## Pt$_2$I$_3$Br$_2$Cl (P1)
GGA-PBEsol results
mixing energy relative to PtI$_2$Br and PtBrCl$_2$ in the C2/c structure: 2.118 meV atom⁻¹